DFT results

[a learned potential, at 300 K with vibrations, on a structure that the potential relaxed and DFT didn't] Zr6PdAs2 [P-62m, hexagonal]: V(300 K) from an ML potential including phonons = 19.88 Å³ per atom